Computed values

According to HSE06 ΔSCF on r²SCAN+rVV10 geometries, a surface Zr atom (bonded to 7 O; 1.6 Å below the adsorbate-free surface's top heavy atom) beside reacted H2O2 (split into HO2 (on Zr) and H (on O)) on hydroxylated m-ZrO2(-111) at a bridging OH coverage of 4.5 nm⁻² (adsorbed at a surface density of 0.75 × 10¹⁴ per cm²) (remark: its lab check passed, but had no case like this; other products may be lower; less sure for a transition metal in a compound) has a binding energy offset of the zirconium 3d5/2 photoemission peak from the substrate's own peak of -0.20 eV.